First-principles data

gas-phase addition WO2Cl2 + SiH3N(CH3)2 → WO(N(CH3)2)(SiH3O)Cl2 by ωB97X-D3(BJ) -> first reactant's Hirshfeld charge on tungsten 0.78 e, r(Si-N) for the reacting bond of reactant 2 1.72 angstrom, MBO of the reacting Si–N bond in reactant 2 1.11, Hirshfeld atomic charge q(Si) in the second reactant 0.34 e
addition channel of the gas-phase WO$_{2}$Cl$_{2}$ + HCOOH reaction leading to WO(HCOO)(OH)Cl$_{2}$ by ωB97X-D3(BJ) -> first reactant's Hirshfeld charge on tungsten 0.78 e, r(H-O) for the reacting bond of reactant 2 0.97 angstrom, MBO of the reacting H–O bond in reactant 2 0.95